Calculated properties

Calculations on a C self-interstitial complexed with C-site S in 4H-SiC (on the hexagonal site of C, net spin 0 μB at charge 0 and 1 μB at charge -1) with HISS + one-dimensional multiphonon theory with HSE06 coupling (remark: it has rearranged away from the named sites; such values missed their lab check badly, and real capture can be far faster) yield a direct MPE electron capture cross section at 300 K (initial charge 0) of 8.5e-15 cm². With r2SCAN + one-dimensional multiphonon theory with HSE06 coupling, we obtain for a vacancy on the Ga sublattice complexed with Ga-site Ca in monoclinic Ga2O3 (on the Ga site with 4 O neighbours at a mean 1.84 Å and the Ga site with 6 O neighbours at a mean 2.00 Å, net spin 0 μB at charge -2 and 1 μB at charge -3, in a metastable form at charge -2) (remark: one charge is never the lowest (negative U); may be a broken-symmetry spin state; the pair isn't bound at some charges; an unsure charge correction; the host also self-traps holes; from an extrapolated curve; other routes probably dominate; near or past the s-wave limit, so it only shows fast capture; such values missed their lab check badly, and real capture can be far faster) a direct multiphonon hole capture cross-section at 300 K, charge state -3 of 6.4e-14 cm². Calculations on Al-site C in corundum (Al2O3) (net spin 1 μB at charge -2 and 2 μB at charge -3) with DD-r2SCAN + one-dimensional multiphonon theory with HSE06 coupling (remark: one charge is never the lowest (negative U); the spin is unsure; such values missed their lab check badly, and real capture can be far faster) yield a direct MPE electron capture cross section at 300 K (initial charge -2) of 1.6e-21 cm². Calculations on C on Si's site next to C on Si's site in β-Si3N4 in P63/m (net spin 0 μB at charge 0 and 1 μB at charge -1, in a metastable form at charge 0) with r2SCAN + one-dimensional multiphonon theory with HSE06 coupling (remark: one charge is never the lowest (negative U); the pair isn't bound at some charges; other routes probably dominate; such values missed their lab check badly, and real capture can be far faster) yield a direct MPE electron capture cross section at 300 K (initial charge 0) of 2.4e-21 cm² and a direct multiphonon hole capture cross-section at 300 K, charge state -1 of 4.6e-18 cm². With DD-r2SCAN + one-dimensional multiphonon theory with HSE06 coupling, we obtain for Hf-site Si in HfZrO4 in Pc (net spin 0 μB at charge 0 and 1 μB at charge -1, in a metastable form at charge -1) (remark: it has rearranged away from the named sites; from an extrapolated curve; such values missed their lab check badly, and real capture can be far faster) a direct MPE electron capture cross section at 300 K (initial charge 0) of 1.9e-14 cm². Calculations on interstitial Zr in monoclinic ZrO2 in P21/c (net spin 1 μB at charge +3 and 0 μB at charge +2) with DD-r2SCAN + one-dimensional multiphonon theory with HSE06 coupling (remark: other routes probably dominate; such values missed their lab check badly, and real capture can be far faster) yield a direct MPE electron capture cross section at 300 K (initial charge +3) of 1.9e-17 cm². Calculations on P on Si's site next to P on Si's site in α-quartz SiO2 in P3221 (net spin 1 μB at charge +1 and 0 μB at charge 0) with HSE06 + one-dimensional multiphonon theory (remark: one charge is never the lowest (negative U); one vibration describes it poorly; from an extrapolated curve; other routes probably dominate; such values missed their lab check badly, and real capture can be far faster) yield a direct MPE electron capture cross section at 300 K (initial charge +1) of 6.6e-17 cm², a direct MPE electron capture cross section at 150 K (initial charge +1) of 3e-17 cm², a direct MPE electron capture cross section at 450 K (initial charge +1) of 1.7e-16 cm², a Cn (300 K, direct multiphonon capture, defect charge q = +1 before capture) of 1.1e-09 cm³/s and an activation energy of the electron capture cross-section near 300 K, charge state +1 of 0.05 eV. With HSE06 + one-dimensional multiphonon theory, we obtain for Al-site Ir in AlN (net spin 1 μB at charge -3 and 0 μB at charge -4) (remark: an unsure charge correction; the repulsion is overstated; such values missed their lab check badly, and real capture can be far faster) a direct MPE electron capture cross section at 300 K (initial charge -3) of 7.2e-24 cm², a direct MPE electron capture cross section at 450 K (initial charge -3) of 3.3e-22 cm², a Cn (300 K, direct multiphonon capture, defect charge q = -3 before capture) of 1.5e-16 cm³/s and an activation energy of the electron capture cross-section near 300 K, charge state -3 of 0.28 eV.